Simulation summary

Co2Cu (P-3m1), biaxially strained by -1% in the (0001) plane | MACE-MPA-0 (machine-learned potential) | average volume per atom 11.1 A^3/atom
Hf2P2S (P-3m1) | DFT (PBEsol) | average volume per atom 17.6 A^3/atom